Simulation summary

formula & case & method & vacuum work function [eV] & experimental value \\
\hline
alpha-Ta (311) surface & 4.5 Å film & LDA & 4.10 & Ta (Im-3m): work function 4.19 eV (thermionic) \\